| Compound | Symmetry | System | Theory | Result |
|---|---|---|---|---|
| InGaSe2 | P4/mmm | - | DFT-PBEsol | density of states within about 0.2 eV of the Fermi energy 0.390 states/eV per atom; Fermi-surface average of vF 8.394 10⁵ m/s |
| MgO | - | (001) film, about 8 Å thick | HSE06@PBE | calculated VBM–CBM gap 5.2 eV |